We ran rev-vdW-DF2//r2SCAN+rVV10 on the reaction Zn* + 2 F* + 2 PMe3(g) → Zn vacancy + ZnF2(PMe3)2(g) at a top Zn atom (originally bonded to 4 F and 1 O) on fluorinated ZnO(10$\bar{1}$0) in the wurtzite structure, 11.9×10¹⁴ F/cm² (cell area 1.34 nm²) (remark: not checked against measurements; the surface is metastable, as it has a lower form) and found that its overall reaction energy per atom removed is 0.47 eV.
We ran HSE06-D3(BJ)//r2SCAN+rVV10 on the etch reaction MnCl2(s) + NH3(g) → MnCl2(NH3)(g) of bulk MnCl2 (space group R-3m) (remark: only r2SCAN+rVV10 has a lab check's verdict) and found that its overall reaction energy per atom removed is 1.35 eV.
We ran rev-vdW-DF2//r2SCAN+rVV10 on the reaction Al* + 3 F* + 2 HI(g) → Al vacancy + AlFI2(g) + 2 HF(g) at a top Al atom (originally bonded to 3 O and 3 F) on fluorinated α-Al2O3(0001), with 15.3 F per nm² (1.37 nm² cell) (remark: r2SCAN+rVV10 missed its lab check on which materials etch) and found that its overall reaction energy per atom removed is 4.69 eV.
We ran HSE06-D3(BJ)//r2SCAN+rVV10 on the etch reaction HfF4(s) + 3 HCOOH(g) → HfF(HCOO)3(g) + 3 HF(g) of solid HfF$_{4}$ (space group C2/c) (remark: only r2SCAN+rVV10 has a lab check's verdict) and found that its overall reaction energy per atom removed is 2.86 eV.